First-principles data

r2SCAN+rVV10 run on Si0.5Ge0.5(100)-(2×1):Cl with one Cl per dimer atom, surface Si atom (bonded to Cl and Ge, and to 2 O of the adsorbate; 1.2 Å below the adsorbate-free surface's top heavy atom) beside reacted O3 (split into 2 × O (on Si) and O (on Ge and Si)), coverage 0.82 per nm² (remark: one random arrangement of the alloy; other products may be lower) finished: bond length Si-Cl = 2.02 Å, bond length Si-Ge = 2.41 Å, shortest bond length Si-O (to the adsorbate) = 1.61 Å, longest bond length Si-O (to the adsorbate) = 1.62 Å